First-principles data

Mo2Ta3Nb4 (P-3m1) by AM05 (remark: doubtful) => electronic DOS in a window of about ±0.2 eV centered on the Fermi energy 1.021 states/eV per atom
Ga7NP3Sb3 (R3m), same cell size and shape as Ga7NP3As3 by r2SCAN => electronic DOS in a window of about ±0.4 eV centered on the Fermi energy 0.104 states/eV per atom